Computed values

amorphous SiO2 with an areal fluorine density of 4.1 atoms/nm², etch step (*O)2SiF2 + H2O(g) → (*O)SiF2(OH) + *OH (H2O breaking the Si-O back bond), Si site with initial bond lengths Si-F 1.56, 1.58 Å and Si-O 1.60, 1.61 Å, breaking the 1.61 Å bond, 1.45 nm² cell / transition-state theory on HSE06-D3(BJ)//r2SCAN+rVV10 with a CCSD(T) cluster correction (remark: r2SCAN+rVV10 missed its lab check on barriers; one patch of a glass that a learned potential made; one site of one small amorphous model; the surface is metastable, as it has a lower form) / log10 reaction rate (s⁻¹ per free site, from gas, 1 Torr, 25 °C) -15.0 / log10 reaction rate (s⁻¹ per free site, from gas, 1 Torr, 250 °C) -7.6 / log10 reaction rate (s⁻¹ per free site, from gas, 1 Torr, 600 °C) -3.5 / log10 of the forward rate constant (s⁻¹) at 25 °C, starting from the adsorbed reactant -9.3 / log10 of the forward rate constant (s⁻¹) at 250 °C, starting from the adsorbed reactant -0.4
otherwise saturated H/Si(110) surface, reaction SiH2Br2(g) → SiH2Br* + Br* (dissociative adsorption) at two bonded surface atoms (bare Si and bare Si), cell area 1.25 nm² / transition-state theory on RPBE//r2SCAN+rVV10 (remark: r2SCAN+rVV10 missed its lab check on barriers) / log10 reaction rate (s⁻¹ per free site, from the gas, 1 Torr, 400 °C) -1.7 / log10 reaction rate (s⁻¹ per free site, from the gas, 1 Torr, 600 °C) -1.1 / log10 reaction rate (s⁻¹ per free site, from the gas, 1 Torr, 800 °C) -0.7 / log10 reaction rate (s⁻¹ per free site, from the gas, 1 Torr, 1000 °C) -0.4
(2×1)-reconstructed Ge(100) surface with each dimer atom capped by a single F, etch step (*Ge)2(*GeF)GeF + HF(g) → (*Ge)2GeF2 + *GeHF (HF breaking the Ge-Ge dimer bond), cell area 1.28 nm² / transition-state theory on HSE06-D3(BJ)//r2SCAN+rVV10 (remark: r2SCAN+rVV10 missed its lab check on barriers) / log10 reaction rate (s⁻¹ per free site, from gas, 1 Torr, 25 °C) -12.9 / log10 reaction rate (s⁻¹ per free site, from gas, 1 Torr, 250 °C) -5.9 / log10 reaction rate (s⁻¹ per free site, from gas, 1 Torr, 600 °C) -2.2 / log10 of the forward rate constant (s⁻¹) at 25 °C, starting from the adsorbed reactant -8.3 / log10 of the forward rate constant (s⁻¹) at 250 °C, starting from the adsorbed reactant 0.9 / log10 of the forward rate constant (s⁻¹) at 600 °C, starting from the adsorbed reactant 5.7
Si0.5Ge0.5(100)-(2×1), with one H on each dimer atom, etch step (*Si)2(*SiH)GeH + Cl2(g) → (*Si)2GeHCl + *SiHCl (Cl2 breaking the Ge-Si dimer bond), at a site where one Ge atom starts bonded to H at 1.54, Si at 2.40, Si at 2.41, Si at 2.44 Å, 1.22 nm² cell / transition-state theory on HSE06-D3(BJ)//r2SCAN+rVV10 with a ωB97M-V cluster correction (remark: r2SCAN+rVV10 missed its lab check on barriers; a lower path may exist; one random arrangement of the alloy) / log10 of the rate per empty site in s⁻¹ for gas-phase reactant at 1 Torr crossing the barrier at 25 °C -8.9 / log10 of the rate per empty site in s⁻¹ for gas-phase reactant at 1 Torr crossing the barrier at 250 °C -3.8 / log10 of the rate per empty site in s⁻¹ for gas-phase reactant at 1 Torr crossing the barrier at 600 °C -0.9 / base-10 logarithm of the forward rate constant in s⁻¹ at 25 °C, with the adsorbed state as the initial state -1.9 / base-10 logarithm of the forward rate constant in s⁻¹ at 250 °C, with the adsorbed state as the initial state 4.3
a-Si3N4 (NH2 areal density = 4.3 nm⁻², NH areal density = 4.3 nm⁻²), etch step (*N)3SiF + HF(g) → (*N)2SiF2 + *NH (HF breaking the Si-N back bond), site: Si, initial bonds: F 1.61 Å, N 1.74 Å, N 1.74 Å, N 1.75 Å, bond broken: 1.75 Å, cell area: 1.16 nm² / transition-state theory on HSE06-D3(BJ)//r2SCAN+rVV10 (remark: r2SCAN+rVV10 missed its lab check on barriers; its edge-sharing tetrahedra may be unusually reactive; one patch of a glass that a learned potential made; one site of one small amorphous model; the surface is metastable, as it has a lower form) / log10 reaction rate (s⁻¹ per free site, from gas, 1 Torr, 250 °C) -10.4 / log10 reaction rate (s⁻¹ per free site, from gas, 1 Torr, 600 °C) -5.2 / log10 of the forward rate constant (s⁻¹) at 25 °C, starting from the adsorbed reactant -19.9 / log10 of the forward rate constant (s⁻¹) at 250 °C, starting from the adsorbed reactant -6.2 / log10 of the forward rate constant (s⁻¹) at 600 °C, starting from the adsorbed reactant 1.1